{"compound": "interstitial H at the metastable form of the coincidence interface of Al-terminated θ-CuAl2(001) with Ta-terminated WC-type TaN(0001)", "system": "areal solute density 1/1.08 nm⁻², commensurate 3:15 surface cells, θ = 15°, ε(TaN) = 0.1%, -3.7%", "method": "RPBE", "remark": "the same calculation in r2SCAN missed its lab check; an idealized interface, with no sites tried inside the TaN; the clean interface may be only metastable; the fracture surfaces are metastable; the conductor would break within itself first", "change in ideal work of separation per segregant atom, Rice-Wang thermodynamic model, segregant on the CuAl2 fracture surface (negative if embrittling) [eV]": -0.26}
{"compound": "single H trapped at an O vacancy in amorphous In–Sn–O with an In:Sn cation ratio of 9:1", "system": "q = 0, H–In = 1.79 Å, nearest O at 2.59 Å from H", "method": "r2SCAN", "remark": "a learned potential made the glass", "net charge on H by Bader partitioning [e]": -0.43}
{"compound": "otherwise H-covered Si(111)", "system": "reaction SiHCl3(g) → SiCl3* + H* (dissociative adsorption) at two neighbouring top atoms (bare Si and bare Si), 1.15 nm² cell", "method": "r2SCAN+rVV10", "ZPE shift of the forward reaction barrier, from the adsorbed state [eV]": -0.07, "zero-point vibrational energy (ZPVE) correction to the TS energy, relative to the separated reactants [eV]": -0.07, "ZPE shift of the initial-state adsorption energy (before reaction) [eV]": 0.00, "change in the product's energy relative to the separated reactants on including ZPE [eV]": 0.01}
{"compound": "H-covered Al0.25Ga0.75N(0001) with a 2×2 N-adatom reconstruction", "system": "reaction Mg(C5H5)2(g) + H* → MgC5H5* + C5H6(g) (exchange with a surface group; the molecule's C atom bonds to the surface group's H atom, and the rest of the molecule stays on the surface) at a surface N adatom, surface supercell of 1.04 nm²", "method": "r2SCAN+rVV10", "remark": "one random arrangement of the alloy; the saddle covers only a later part of the step", "TS distance between the C and H atoms that become bonded [Å]": 1.32, "TS bond length r(Mg–C), shortest of 5 bonds broken in the reaction [Å]": 2.47, "TS bond length r(Mg–C), longest of 5 bonds broken in the reaction [Å]": 3.55, "TS bond length of the N–H bond that is cleaved [Å]": 1.53, "ν_i(TS), lower bound [cm⁻¹]": 986}
{"compound": "decomposition of the BN adsorbate to B and N adatoms on silicon-terminated tetragonal WSi2(112)", "method": "optB88-vdW//rev-vdW-DF2", "remark": "the same calculation in rev-vdW-DF2 missed its lab check; the surface itself rearranges", "energy barrier for the surface reaction from the adsorbed initial state [eV]": 1.33}
{"compound": "clean TiN(100) surface", "system": "ordered monolayer of the carboxylic acid C7H6O2 (R-COOH → RCOO* + ½ H2, R = phenyl), areal density 3.2 nm⁻², 2-molecule supercell", "method": "BEEF-vdW on rev-vdW-DF2 geometries", "remark": "not checked against measurements", "reaction energy per molecule relative to the uncoated surface and gas-phase molecules (negative = favorable) [eV]": -2.29, "φ (uncoated substrate) [eV]": 3.14}
{"compound": "C2H4* → 2 CH2* on Si-terminated NiSi2(111)", "method": "r2SCAN+rVV10//rev-vdW-DF2", "remark": "the same calculation in rev-vdW-DF2 missed its lab check; the barrier may be too low, as DFT didn't follow the whole path", "energy barrier for the surface reaction from the adsorbed initial state [eV]": 1.68, "apparent activation energy relative to the gas-phase reactant [eV]": 0.37}
{"compound": "the gas-phase dissociative electron attachment e⁻ + SnCl2(thf) → SnCl2⁻ + THF", "system": "thf: tetrahydrofuran", "method": "PBE0-D3(BJ)//ωB97X-D3(BJ)", "remark": "not checked against measurements", "thermochemical reaction threshold ΔE(0 K) [eV]": -0.78}
{"compound": "gas-phase dissociative ionization e⁻ + Ru(CO)3(CNMe) → Ru(CO)2(CNMe)⁺ + CO + 2 e⁻", "system": "CNMe: methyl isocyanide", "method": "r2SCAN-D4//ωB97X-D3(BJ)", "remark": "not checked against measurements", "thermochemical reaction threshold ΔE(0 K) [eV]": 8.66}
{"compound": "C", "space_group": "Fd-3m", "system": "V on C's site, charge +1, V relaxed off the site, no free-carrier scattering, 1e20 defects/cm³", "method": "r2SCAN + T-matrix and Boltzmann transport", "remark": "this method missed its lab check on dopants that give free carriers", "κ_lat at 300 K with the defects modeled as pure mass disorder [W/mK]": 705, "κ_lat at 300 K with the defect modeled as a pure force-constant perturbation [W/mK]": 859}
{"compound": "gas-phase reaction BH2Br → BHBr + H", "method": "PBE0-D3(BJ)", "R(B-H_LG) in the reactant, LG = leaving group [Å]": 1.188, "total Wiberg-Mayer bond index to the leaving ligand": 0.97, "reciprocal of the compliance constant of the bond that breaks [N/m]": 390, "QTAIM charge of the leaving ligand in the reactant [e]": -0.62, "vertical electronic dissociation energy (unrelaxed fragments) [kJ/mol]": 443}
{"compound": "protonolysis reaction GeH4(g) + HCl(g) → GeH3Cl(g) + H2(g)", "method": "r2SCAN-D4//ωB97X-D3(BJ)", "Δ_rH(298 K) [kJ/mol]": -57.1}
{"compound": "HfZrO4", "space_group": "Cmmm", "system": "Br on O's site, on the 4g site with 1 Hf + 2 Zr neighbours at a mean 2.10 Å, with the pure elements as reservoirs", "method": "HSE06", "remark": "a lower state may be missing; not checked against measurements", "E_form (E_F at midgap) [eV]": 4.81, "defect charge state q (E_F at midgap) [e]": 1, "E_form at the VBM (q = +1) [eV]": 2.15, "E_form at the VBM (q = 0) [eV]": 7.13, "E_form at the VBM (q = -1) [eV]": 12.13}
{"compound": "InGaZnO4 in the amorphous phase", "system": "O atom (bonded to 1 In and 2 Ga at 1.85 to 2.10 Å) (the higher in coupling of 2 such), non-defective cell, melt-quench realization 2", "method": "HSE06 on r2SCAN geometries", "remark": "such values missed their lab check; a learned potential made the glass", "¹⁷O quadrupolar coupling constant C_Q [MHz]": 5.39}
{"compound": "an isolated pair of neutral Co and Ge atoms", "system": "lowest electronic state found, relative to the separate atoms", "method": "scalar-relativistic Hartree-Fock", "remark": "not checked against measurements", "interaction energy ΔE_int at 0.6 Å [eV]": 745.2, "interaction energy ΔE_int at 0.7 Å [eV]": 443.7, "interaction energy ΔE_int at 0.8 Å [eV]": 269.0, "interaction energy ΔE_int at 0.9 Å [eV]": 163.7, "interaction energy ΔE_int at 1 Å [eV]": 101.6, "interaction energy ΔE_int at 1.1 Å [eV]": 63.98}
{"compound": "amorphous In-Ga-Zn oxide (In:Ga:Zn = 1:4:1)", "system": "O atom (bonded to 2 Ga and 2 Zn; 2.56 Å from the defect) at an O vacancy holding one H (charge +1; as H on metal; the missing O was bonded to 3 Ga; nearest metals Ga at 1.8 Å, Ga at 2.0 Å, Ga at 2.2 Å, Ga at 3.1 Å and Zn at 3.1 Å)", "method": "r2SCAN", "remark": "not checked against measurements; a learned potential made the glass; without the cell's charged background, about 0.2 eV higher per unit of positive charge; with the core hole its sign may differ", "initial-state O 1s core-level binding energy shift relative to the O average in the defect-free film [eV]": 0.49, "O 1s binding energy shift in the initial-state approximation, relative to the same atom without the defect [eV]": -0.14}
{"compound": "non-crystalline SiO2 with 4.1 surface OH groups per square nanometer", "system": "reaction O-H* + MoO2Cl2 → O-MoO2Cl* + HCl at a full inhibitor layer of methanesulfonic acid (bound by MeSO3H + OH* → CH3SO3* + H2O; 3.4 per nm²), at a gas pressure of 10 Pa, in a 1.45 nm² simulation cell", "method": "transition-state theory on ωB97M-V//r2SCAN+rVV10", "remark": "not checked against measurements; one patch of a glass that a learned potential made; the slab has a lower form; with estimated vibrations", "log10 of the net rate per site in s⁻¹ at 250 °C, ignoring competing reactions": -14.9, "log10 of the net rate per site in s⁻¹ at 400 °C, ignoring competing reactions": -11.7, "log10 of the net rate per site in s⁻¹ at 550 °C, ignoring competing reactions": -9.6}
{"compound": "polar o-Hf0.5Zr0.5O2 co-doped with cation-site La (6.25%) and anion-site F (3.12%)", "system": "stress-free, single Hf15Zr15La2O62F2 special quasirandom structure, collective polarization reversal through the nonpolar tetragonal intermediate", "method": "PBEsol", "remark": "the same calculation in r2SCAN+rVV10 missed its lab check; real films switch at far lower fields", "intrinsic coercive field for forward switching, from the steepest slope of the energy path [MV/cm]": 11.2, "backward-switching intrinsic E_c, from the steepest gradient of the energy–polarization path [MV/cm]": 9.9}
{"compound": "SiH3SiHSiH3(ads) on NiSi(111) (Ni/Si-terminated, precovered with Cp at 1.9 × 10¹⁴ cm⁻²)", "system": "A = 1.54 nm²", "method": "RPBE//rev-vdW-DF2", "remark": "the same calculation in rev-vdW-DF2 missed its lab check on clean surfaces", "formation energy with SiH4(g) and H2(g) as reference states [eV]": -0.23}
{"compound": "polar orthorhombic (Pca21) ZrO2 with Gd on 12.5% of the cation sites, Ge on 6.25% of the cation sites and compensating vacancies on 3.12% of the O sites", "system": "stress-free, one quasi-random Zr26Gd4Ge2O62 cell, single domain, axis 1 the long one and 3 along the polarization as counted from fluorite", "method": "r2SCAN+rVV10", "remark": "not checked against measurements; the polar phase is strongly distorted", "piezoelectric stress coefficient e31 [C/m²]": 1.17, "piezoelectric stress coefficient e32 [C/m²]": -0.57, "piezoelectric stress coefficient e15 [C/m²]": 0.11, "piezoelectric stress coefficient e24 [C/m²]": 0.73}
{"compound": "bare (0001)-oriented cobalt surface", "system": "ordered monolayer of the phosphonic acid C4H11O3P (R-PO(OH)2 → RPO3H* + ½ H2, R = butyl), areal density 4.76 nm⁻², 1-molecule supercell", "method": "optB88-vdW on rev-vdW-DF2 geometries", "remark": "not checked against measurements; uncertain by about 0.2 μB", "change in spin moment of the ferromagnetic slab upon adsorption [μB per molecule]": 0.0}
{"compound": "α-AlF3(01-12) at the pentacoordinated surface site", "system": "ligand transfer F* + HCOOH → HCOO* + HF, which hands HCOO to a top Al atom (originally bonded to 5 F), cell area 1.92 nm²", "method": "r2SCAN+rVV10", "remark": "not checked against measurements", "binding energy of the reactant on the surface before reaction (negative if bound) [eV]": -2.17, "net reaction energy including product desorption, relative to the separated reactants [eV]": -1.12, "ΔE from separated reactants to adsorbed products, prior to desorption [eV]": -2.13, "E_des of the gaseous product [eV]": 1.01}
{"compound": "hcp Ru(0001) / C54 TiSi2(001) junction", "system": "listed from the bottom up, matched at 3:1 surface cells, strained by up to 1%, close-packed rows parallel, with a the shortest axis and c the longest", "method": "LAK + Landauer transport", "remark": "the same calculation in r2SCAN missed its lab check on sharp joins of pure metals; an idealized interface", "specific resistance [fΩ m²]": 1.67, "average probability that an electron coming from the lower Ru is reflected [%]": 79.5, "averaged electron reflection probability from the overlying TiSi2 side [%]": 35.9, "Landauer G/A [×10¹⁵ S/m²]": 0.3451}
{"compound": "16-formula-unit anatase TiO2 cell containing 1 La_Ti and 1 F_O", "system": "most stable configuration found, fully relaxed cell", "method": "HSE06 on r2SCAN+rVV10 geometries", "remark": "the same calculation in r2SCAN+rVV10 missed its lab check; the rutile cell is partly reconstructed; the rutile cell can't hold a distortion that may lower it; these methods wrongly put other TiO2 phases below rutile", "E_rel (rutile reference) [meV per formula unit]": -121.6}